First-principles data

We ran r2SCAN meta-GGA on the indium aluminum phosphide InAl<sub>3</sub>P<sub>4</sub> in P-4m2 (at 1 GPa) and found that its unit-cell parameter a is 3.926 Å, its c is 11.12 Å, its calculated density is 3.096 g/cc, its mean nearest-neighbour (NN) spacing is 2.386 Å, its shortest In nearest-neighbour distance is 2.514 Å and its longest center-to-vertex distance in the In coordination polyhedron is 2.514 Å.
When the cesium scandium cadmium bromide CsScCdBr<sub>6</sub> in P312 is calculated with DFT (PBEsol), the calculated band gap E<sub>g</sub> is 2.91 eV.